- tetragonal GaIn3Te4 (I-42m): r2SCAN+rVV10 volume 31.1 Å³ per atom
- hexagonal Lu2ReRu3 (P6_3/mmc): r2SCAN density 13.48 g/cm³, energy above competing phases -1 meV/atom, cohesive energy 6.18 eV/atom, states at Fermi level 0.73 per eV per atom
- monoclinic O25Ti12 (Cm): HSE06 computed least direct gap 3.90 eV, density 3.80 g/cm³, energy above competing phases 46 meV/atom
- Cu7Se4 (P-43m): LDA bulk modulus 101 GPa
- tetragonal indium monochloride(111) (P4/nmm): r2SCAN+rVV10 surface energy 0.26 J/m²
- triclinic Fe2O11Si4 (P-1): r2SCAN+U shear modulus 28 GPa, Young's modulus 72 GPa
- triclinic Fe5Mg3Na2O10(001) (P-1): r2SCAN+U+rVV10 ionization potential 3.30 eV
- monoclinic B5O10TlZn (P2_1/c): r2SCAN density 5.22 g/cm³, energy above competing phases 26 meV/atom, cohesive energy 5.90 eV/atom